Simulation summary

## titanium dioxide (112) [I4₁/amd]/zinc oxide (11-20) junction
r2SCAN+rVV10 results
work of separation per unit area: 1.63 J m⁻²
shortest distance across the interface: 1.91 angstrom
interface dipole potential step ΔV: 1.20 eV

## barium zinc oxysulfide (010)/monoclinic bismuth vanadate (11-1) junction
r2SCAN+rVV10 results
work of separation per unit area: 0.637 J m⁻²
shortest distance across the interface: 2.55 angstrom
interface dipole potential step ΔV: 0.806 eV